Relaxed structures from a DFT study of Mn at the Σ3 (112)[1-10] symmetric tilt grain boundary in fcc Rh

They can include metastable forms and reference structures, such as a clean host or a free molecule. Learned potentials proposed many of the starting structures, and made any amorphous part.

A bicrystal and its third vector (MnRh127, net moment 2.1 μB), relaxed in r2SCAN:
128
Lattice="5.3749 6.5829 0.0017 -5.3749 6.5829 0.0017 0 0.0064 25.2336" pbc="T T T"
Rh 0.67 1.584 0.536
Rh -2.016 8.164 0.534
Rh 0.67 8.164 0.534
Rh 3.359 8.167 0.536
Rh -3.363 6.036 1.343
Rh -0.673 6.037 1.345
Rh 2.017 6.036 1.345
Rh 4.702 6.035 1.345
Rh -2.018 3.814 1.976
Rh 0.672 3.814 1.978
Rh -2.015 10.394 1.966
Rh 0.67 10.394 1.966
Rh -0.673 1.645 2.817
Rh -3.36 8.223 2.816
Rh -0.673 8.229 2.818
Rh 2.014 8.223 2.815
Rh -4.704 6.023 3.646
Rh -2.018 6.026 3.64
Rh 0.672 6.026 3.642
Rh 3.359 6.023 3.646
Rh -0.673 3.838 4.338
Rh 2.011 3.833 4.324
Rh -0.673 10.418 4.338
Rh 2.018 10.416 4.324
Rh -2.014 8.232 5.148
Rh 0.668 8.232 5.148
Rh 0.672 1.648 5.151
Rh 3.357 8.231 5.151
Rh -0.673 6.027 5.946
Rh -3.361 6.039 5.956
Rh 2.015 6.039 5.958
Rh 4.702 6.027 5.962
Rh -2.019 3.834 6.662
Rh 0.673 3.834 6.664
Rh -2.017 10.415 6.671
Rh 0.671 10.415 6.671
Rh -0.673 1.637 7.47
Rh -3.351 8.236 7.469
Rh -0.673 8.228 7.473
Rh 2.005 8.236 7.467
Rh -4.707 6.033 8.287
Rh -2.018 6.038 8.28
Rh 0.672 6.038 8.281
Rh 3.361 6.033 8.287
Rh -0.673 3.847 8.975
Rh 2.003 3.849 8.976
Mn -0.673 10.429 8.98
Rh 2.025 10.432 8.976
Rh 0.671 1.643 9.803
Rh -2.015 8.228 9.798
Rh 0.669 8.228 9.798
Rh 3.358 8.226 9.804
Rh -3.368 6.05 10.638
Rh -0.673 6.055 10.637
Rh 2.022 6.05 10.64
Rh 4.702 6.065 10.648
Rh -2.02 3.832 11.277
Rh 0.674 3.832 11.278
Rh -2.008 10.42 11.267
Rh 0.662 10.42 11.267
Rh -0.673 1.711 12.083
Rh -3.361 8.286 12.08
Rh -0.673 8.291 12.074
Rh 2.015 8.286 12.079
Rh -3.359 5.014 13.146
Rh -0.673 5.011 13.144
Rh 2.013 5.014 13.148
Rh -0.673 11.593 13.144
Rh -4.706 7.14 13.97
Rh -2.018 7.137 13.964
Rh 0.672 7.137 13.964
Rh 3.36 7.14 13.969
Rh -0.673 2.781 14.581
Rh 2.015 2.779 14.585
Rh -0.673 9.36 14.583
Rh 2.014 9.362 14.585
Rh -2.016 4.948 15.428
Rh 0.67 4.948 15.429
Rh 3.358 4.946 15.427
Rh 0.671 11.529 15.429
Rh -0.673 7.149 16.261
Rh 4.702 7.149 16.262
Rh -3.36 7.151 16.263
Rh 2.015 7.151 16.261
Rh -2.017 2.758 16.947
Rh 0.671 2.758 16.949
Rh -2.016 9.339 16.949
Rh 0.67 9.339 16.949
Rh -3.36 4.943 17.761
Rh -0.673 4.944 17.762
Rh 2.014 4.943 17.763
Rh -0.673 11.526 17.762
Rh -4.704 7.136 18.572
Rh -2.017 7.136 18.571
Rh 0.671 7.136 18.571
Rh 3.358 7.136 18.57
Rh -0.673 2.758 19.276
Rh 2.014 2.757 19.279
Rh -0.673 9.34 19.278
Rh 2.015 9.34 19.279
Rh -2.017 4.95 20.083
Rh 0.671 4.95 20.085
Rh 3.359 4.95 20.083
Rh 0.671 11.533 20.085
Rh -3.36 7.137 20.902
Rh -0.673 7.136 20.9
Rh 2.014 7.137 20.9
Rh 4.702 7.137 20.9
Rh -2.017 2.744 21.587
Rh 0.671 2.744 21.589
Rh -2.016 9.327 21.589
Rh 0.671 9.327 21.589
Rh -3.36 4.946 22.417
Rh -0.673 4.946 22.418
Rh 2.014 4.946 22.419
Rh -0.673 11.529 22.417
Rh -4.704 7.116 23.266
Rh -2.017 7.115 23.263
Rh 0.671 7.115 23.263
Rh 3.359 7.116 23.264
Rh -0.673 2.756 23.885
Rh 2.015 2.754 23.886
Rh -0.673 9.339 23.886
Rh 2.014 9.337 23.886
Rh -2.017 4.885 24.699
Rh 0.671 4.885 24.701
Rh 3.359 4.885 24.697
Rh 0.67 11.468 24.699

A bicrystal and its third vector (MnRh63, net moment 2.6 μB), relaxed in r2SCAN:
64
Lattice="5.3749 0 0.0004 2.6874 6.5829 0.0022 0.0021 0.0075 25.2277" pbc="T T T"
Rh 0.673 1.583 0.536
Rh 3.36 1.583 0.536
Rh 4.704 6.038 1.346
Rh 7.392 6.036 1.347
Rh 3.362 3.814 1.973
Rh 6.048 3.814 1.973
Rh 2.017 1.645 2.82
Rh 4.704 1.643 2.814
Rh 3.359 6.026 3.645
Rh 6.05 6.027 3.645
Rh 2.017 3.835 4.336
Rh 4.705 3.839 4.322
Rh 3.363 1.652 5.151
Rh 6.046 1.652 5.152
Rh 4.705 6.028 5.955
Rh 7.392 6.036 5.964
Rh 3.359 3.837 6.668
Rh 6.05 3.837 6.669
Rh 2.017 1.665 7.47
Rh 4.705 1.651 7.473
Rh 3.362 6.037 8.283
Rh 6.048 6.038 8.284
Rh 4.705 3.848 8.978
Mn 2.017 3.851 8.983
Rh 0.673 1.642 9.801
Rh 3.362 1.642 9.801
Rh 4.703 6.048 10.626
Rh 7.391 6.055 10.646
Rh 3.353 3.833 11.275
Rh 6.058 3.833 11.275
Rh 2.019 1.71 12.072
Rh 4.706 1.706 12.078
Rh 4.707 5.028 13.14
Rh 7.394 5.019 13.142
Rh 0.676 0.564 13.966
Rh 3.362 0.564 13.966
Rh 2.019 2.786 14.58
Rh 4.707 2.788 14.579
Rh 3.363 4.955 15.424
Rh 6.051 4.955 15.425
Rh 2.019 0.572 16.258
Rh 4.707 0.575 16.257
Rh 3.363 2.765 16.944
Rh 6.051 2.765 16.945
Rh 4.707 4.95 17.757
Rh 7.394 4.951 17.76
Rh 0.675 0.56 18.568
Rh 3.364 0.561 18.568
Rh 2.02 2.763 19.274
Rh 4.707 2.764 19.273
Rh 3.363 4.956 20.08
Rh 6.05 4.956 20.081
Rh 2.02 0.56 20.896
Rh 4.707 0.558 20.898
Rh 3.363 2.75 21.585
Rh 6.051 2.75 21.585
Rh 2.02 4.95 22.416
Rh 4.707 4.951 22.414
Rh 0.676 0.537 23.259
Rh 3.362 0.537 23.259
Rh 2.02 2.76 23.882
Rh 4.707 2.759 23.882
Rh 3.364 4.888 24.695
Rh 6.051 4.889 24.695

A bicrystal and its third vector (MnRh31, net moment 3 μB), relaxed in r2SCAN:
32
Lattice="2.6874 0 0 0 6.5829 0.0077 -0.0002 0.0294 25.2073" pbc="T T T"
Rh 0.67 1.581 0.539
Rh 2.014 6.036 1.345
Rh 0.67 3.813 1.979
Rh 2.014 1.641 2.821
Rh 0.67 6.023 3.646
Rh 2.014 3.835 4.331
Rh 0.67 1.651 5.152
Rh 2.014 6.022 5.965
Rh 0.67 3.836 6.686
Rh 2.014 1.662 7.466
Rh 0.67 6.03 8.289
Mn 2.014 3.857 8.977
Rh 0.67 1.663 9.789
Rh 2.014 6.08 10.631
Rh 0.67 3.858 11.255
Rh 2.014 1.737 12.057
Rh 2.014 5.067 13.119
Rh 0.67 0.602 13.954
Rh 2.014 2.827 14.561
Rh 0.67 4.992 15.405
Rh 2.014 0.611 16.241
Rh 0.67 2.803 16.926
Rh 2.014 4.989 17.739
Rh 0.67 0.599 18.551
Rh 2.014 2.802 19.254
Rh 0.67 4.994 20.061
Rh 2.014 0.597 20.88
Rh 0.67 2.788 21.565
Rh 2.014 4.988 22.397
Rh 0.67 0.574 23.241
Rh 2.014 2.797 23.863
Rh 0.67 4.926 24.678
